{"compound": "Si0.75Ge0.25 (001) 2x1, clean, fully strained to Si, in-plane strain −1.0%", "system": "reaction Ge (adatom) + Si (top layer) → Ge (top layer) + Si (adatom) (an adatom's exchange into the top layer), cell cross-section 2.36 nm² parallel to the surface", "method": "transition-state theory on RPBE//r2SCAN+rVV10", "remark": "not checked against measurements; a spin crossing wasn't calculated; one random arrangement of the alloy", "log10 of the rate coefficient for crossing the barrier, in s⁻¹, at 400 °C": 3.9, "log10 of the rate coefficient for crossing the barrier, in s⁻¹, at 600 °C": 6.0, "log10 of the rate coefficient for crossing the barrier, in s⁻¹, at 800 °C": 7.3, "log10 of the rate coefficient for crossing the barrier, in s⁻¹, at 1000 °C": 8.2}
{"compound": "polar o-HfO2 co-doped on the cation sublattice with Y (3.12%) and Nb (3.12%)", "system": "zero stress, single Hf30YNbO64 SQS, single domain, axis 1 ∥ long axis, axis 3 ∥ P (fluorite reference)", "method": "PBEsol", "remark": "not checked against measurements", "elastic stiffness constant C44 [GPa]": 89, "elastic stiffness constant C55 [GPa]": 90, "elastic stiffness constant C66 [GPa]": 131}